Computed values

Compound	Symmetry	System	Functional	Remark	Result
B-Ta2O5	C2/c	interstitial W, with the pure elements as reservoirs	r²SCAN with HSE06 band edges	a lower state may be missing; an unsure finite-size correction; not checked against measurements	formation energy for EF in the middle of the band gap -1.94 eV; most stable charge state with the Fermi level at midgap 6 e
PtF₆* dissociation to PtF₅* + F* on Si-terminated PtSi(011) (cell axes ordered b < a < c)	-	-	RPBE//rev-vdW-DF2	this method puts whole depositions too far uphill	reaction energy with each species adsorbed separately -2.30 eV